crystal & system & theory & remark & result \\
\hline
gas-phase dissociation Sc(tBu)Cl2 → Sc(tBu)Cl + Cl & - & B2GP-PLYP-D3(BJ)//ωB97X-D3(BJ) & not checked against measurements & ΔE$_{diss}$(0 K) 5.41 eV \\
amorphous InGaZnO4 of low density (5.53 g/cm³) & O atom (neighbours In at 2.01 Å (which has 5 O), In at 2.08 Å (5 O), In at 2.59 Å (6 O)), defect-free, quenched sample 4, 1 eV broadening, energy scale calibrated to ZnO's measured peak & LAK with a full core hole on r2SCAN geometries & such values missed their lab check; a learned potential made the glass & oxygen K-edge photoabsorption onset (defined by σ reaching 0.25 Mb) 530.29 eV; O K-edge XAS centroid (528–548 eV) 538.13 eV; photon energy of the 1st of 5 absorption maxima at the oxygen K edge 532.0 eV; energy of the 2nd of 5 peaks in the O K-edge XANES 534.9 eV; energy position of peak 3 of 5 in the O K-edge absorption spectrum 539.1 eV; energy of the 4th of 5 peaks in the oxygen K-edge X-ray absorption spectrum 542.1 eV \\